wurtzite AlN (P6_3mc), v_Al-Si_Al, charge +1, spin 3/2, about C1 symmetry, nucleus: Al with 4 N at 1.87 to 1.89 Å, 4.64 Å from the atom with the most spin by DD-PBE0 on HSE06 geometries (remark: the ground state is unsure) -> ²⁷Al CQ 3.63 MHz, spin density integrated over the atom's Voronoi cell 0.000 electrons